Computed values

| Crystal | Symmetry | Case | Functional | Remark | Result |
|---|---|---|---|---|---|
| Ti4CoZn3 | P4/mmm, no. 123 | - | DFT-HSE06 | - | density of states within about 0.2 eV of the Fermi level 0.454 states/eV per atom |
| TiRh2B4 | Immm, no. 71 | - | DFT-PBEsol | doubtful | density of states within about 0.2 eV of the Fermi level 0.348 states/eV per atom |
| HfTi2Se6 | C2/m | -0.8% biaxial strain in the (001) plane | v2-sregTM | - | density of states within about 0.2 eV of the Fermi level 0.100 states/eV per atom |
| PtTa2S2Se4 | P3m1 | on the lattice of HfTa2S2Se4 | TM | - | density of states within about 0.2 eV of the Fermi level 0.744 states/eV per atom |
| RuGa2 | P4/mmm, no. 123 | - | DFT-HSE06 | - | density of states within about 0.2 eV of the Fermi level 0.307 states/eV per atom; mean Fermi velocity 6.719 10⁵ m/s |
| Pt3Sn | Fm-3m, no. 225 | - | DFT-PBEsol | - | density of states within about 0.2 eV of the Fermi level 0.462 states/eV per atom; mean Fermi velocity 7.646 10⁵ m/s |
| Ni5In3 | Cmmm, no. 65 | - | DFT-r2SCAN | - | density of states within about 0.2 eV of the Fermi level 0.566 states/eV per atom |
| A15 V3Pt | - | - | PBEsol+SOC | - | density of states within about 0.2 eV of the Fermi level 1.383 states/eV per atom |